DFT results

According to LDA on r2SCAN+rVV10 geometries, a free-standing (101) film of 5 cation layers cut from tetragonal (P42/nmc) ZrO2 (indexed on a 3.6 × 3.6 × 5.2 Å cell, with 6 H2O taken up on each face per 45 Å² cell) (remark: not checked against measurements) has an E_rel w.r.t. monoclinic P21/c bulk and H₂O(g) at 0 K of -354.5 meV per cation and a polymorph energy of the bulk from which the slab was cut, measured from the monoclinic (P21/c) bulk of 54.7 meV per cation.